r2SCAN gives La₂PtCu₃Ge₄ [P4̄m2] a DOS at EF of 0.33 per eV per atom.